Calculated properties

R-type GaS bilayer shifted halfway from AbbA BccB to AbbA CaaC stacking, P$_⊥$ = 8 GPa, sites bottom → top, anions uppercase
functional: LDA
remark: not checked against measurements
relative enthalpy (energy) w.r.t. the AbbA BccB stacking configuration: 76.33 meV per unit cell
spacing of the atomic planes bounding the van der Waals gap: 2.546 Å